Calculated properties

| Formula | Theory | Remark | Height of the Sn atom above the sheet's outer atomic plane (charge +1) [Å] | Bader charge of the Sn atom (charge +1) [e] | Net spin moment (charge 0) [μB] | Distance from the Sn atom to its nearest neighbour, Se (charge 0) [Å] | Height of the Sn atom above the sheet's outer atomic plane (charge 0) [Å] | Bader charge of the Sn atom (charge 0) [e] |
|---|---|---|---|---|---|---|---|---|
| Sn adatom on free-standing monolayer InSe | hybrid DFT (HSE06) | such sites, shapes and spins missed their lab check | 1.99 | 0.63 | 0.0 | 2.66 | 1.76 | 0.92 |